CoNiAgCu in Pmm2 by rMS-RPBEl -> magnetic moment per atom 0.60 μB per atom
FeSCl$_7$ in P1 by vdW-DF2 -> magnetic moment per atom 0.56 μB per atom